At the DFT (PBEsol) level, Gd/F co-substituted rutile TiO2 (1 Ti-site Gd and 1 O-site F per 16 f.u.) (T = 0 K, single domain, strain fixed at the zero-stress geometry, most favorable configuration found, SG Cm, ideal rutile cell axes, a ≤ b) (remark: the same calculation in r2SCAN+rVV10 missed its lab check; the rutile cell can't hold a distortion that may lower it; the cell is polar, so this may be a frozen ferroelectric's response; undoped rutile TiO2 comes out much too soft) shows a lowest principal static permittivity of 51.3, a middle principal static permittivity of 230 and a highest principal static permittivity of 260.
At the DFT-LDA level, perovskite SrHfO3 with 2 substitutional In_Hf and 1 V_O in 8 formula units (minimum-energy configuration among those sampled, fully optimized, Pm symmetry, a ≤ b ≤ c in pseudocubic notation, monodomain, clamped-cell response at 0 K) (remark: the same calculation in r2SCAN+rVV10 missed its lab check) shows a lowest principal static permittivity of 21.1, a middle principal static permittivity of 23.7 and a highest principal static permittivity of 25.8.
At the r2SCAN+rVV10 with PBEsol's Born charges and ε∞ level, perovskite (BaZrO3)_8 containing 1 substitutional Mg at Ba positions (stress-free, space group Amm2, pseudocubic axes a ≤ b ≤ c, single domain at 0 K and fixed strain) (remark: this method missed its lab check; the cell is polar, so this may be a frozen ferroelectric's response) shows a lowest principal static permittivity of 30.6, a middle principal static permittivity of 33.9 and a highest principal static permittivity of 34.9.
According to DFT (PBEsol), perovskite SrHfO3 with 2 Bi for Sr and 1 Sr vacancy in 8 formula units (lowest arrangement found, stress-free, space group Pm, pseudocubic axes a ≤ b ≤ c, single domain at 0 K and fixed strain) (remark: the same calculation in r2SCAN+rVV10 missed its lab check; the cell is polar, so this may be a frozen ferroelectric's response) has a lowest principal static permittivity of 28.6, a middle principal static permittivity of 38.7 and a highest principal static permittivity of 43.6.
According to DFT-LDA, perovskite-structured KNbO3 ((111)-oriented film under 0% biaxial strain, space group R3m, pseudocubic axes with a ≤ b ≤ c, single domain, 0 K, constant strain) (remark: the same calculation in r2SCAN+rVV10 missed its lab check; functionals give different space groups; the cell is polar, so this may be a frozen ferroelectric's response) has a lowest principal static permittivity of 51.9, a middle principal static permittivity of 88.1 and a highest principal static permittivity of 98.7.
According to DFT (PBEsol), anatase TiO2:Mg,Sb (2 Mg and 4 Sb at Ti sites, 12-formula-unit cell) (lowest-energy config. found, stress = 0, SG P-1, ideal anatase axes, a ≤ b, single domain, const. strain, T = 0 K) (remark: the same calculation in r2SCAN+rVV10 missed its lab check) has a lowest principal static permittivity of 14.1, a middle principal static permittivity of 20.9 and a highest principal static permittivity of 36.2.
At the DFT (PBEsol) level, Ruddlesden-Popper Ba4Ti3O10 ((001) film at -2% biaxial strain, space group Fmm2, the ideal Ruddlesden-Popper cell's axes a ≤ b, single domain at 0 K and fixed strain) (remark: the same calculation in r2SCAN+rVV10 missed its lab check; functionals disagree on whether it's polar; the soft mode is very sensitive to the pseudopotentials; the cell is polar, so this may be a frozen ferroelectric's response) shows a lowest principal static permittivity of 60.8, a middle principal static permittivity of 398 and a highest principal static permittivity of 476.
According to DFT-LDA, rutile TiO2 with 1 Be for Ti and 1 W for Ti in 16 formula units (lowest arrangement found, stress-free, space group P1, the ideal rutile cell's axes a ≤ b, single domain at 0 K and fixed strain) (remark: the same calculation in r2SCAN+rVV10 missed its lab check; the rutile cell is partly reconstructed; the rutile cell can't hold a distortion that may lower it; the cell is polar, so this may be a frozen ferroelectric's response; undoped rutile TiO2 comes out much too soft) has a lowest principal static permittivity of 84.3, a middle principal static permittivity of 104 and a highest principal static permittivity of 143.
At the DFT (PBEsol) level, (P + Li)-doped rutile TiO2 (16-f.u. cell, Ti sites substituted with 3 P and 1 Li) (lowest-energy arrangement identified, unstressed, P1, a ≤ b in the ideal rutile setting, single-domain constant-strain response at 0 K) (remark: the same calculation in r2SCAN+rVV10 missed its lab check; the rutile cell can't hold a distortion that may lower it; the cell is polar, so this may be a frozen ferroelectric's response; undoped rutile TiO2 comes out much too soft) shows a lowest principal static permittivity of 24.4, a middle principal static permittivity of 40.1 and a highest principal static permittivity of 52.5.
According to DFT (PBEsol), perovskite KTaO3 ((111) film at -2% biaxial strain, space group R-3m, pseudocubic axes a ≤ b ≤ c, single domain at 0 K and fixed strain) (remark: the same calculation in r2SCAN+rVV10 missed its lab check; the soft mode is very sensitive to the pseudopotentials) has a lowest principal static permittivity of 118, a middle principal static permittivity of 118 and a highest principal static permittivity of 176.
At the r2SCAN+rVV10 with PBEsol's Born charges and ε∞ level, the 8-formula-unit perovskite BaZrO3 cell containing 1 Y in place of Zr and 1 H on interstitial sites (lowest-energy configuration found, zero stress, space group P1, pseudocubic axes a ≤ b ≤ c, single-domain response at 0 K and constant strain) (remark: this method missed its lab check; the cell is polar, so this may be a frozen ferroelectric's response) shows a lowest principal static permittivity of 39.5, a middle principal static permittivity of 42.3 and a highest principal static permittivity of 52.3.
According to r2SCAN+rVV10 with PBEsol's Born charges and ε∞, Nd/Al co-doped CaTiO3 perovskite (1 Nd replacing Ca and 1 Al replacing Ti per 8 f.u.) (single SQS cell clamped at its stress-free shape and volume, P1 space group, pseudocubic setting with a ≤ b ≤ c, one domain, T = 0 K) (remark: this method missed its lab check; the perovskite cell's tilts and polarity may come from its cation order; the cell is polar, so this may be a frozen ferroelectric's response; r2SCAN+rVV10 overestimates undoped CaTiO3's permittivity) has a lowest principal static permittivity of 113, a middle principal static permittivity of 154 and a highest principal static permittivity of 196.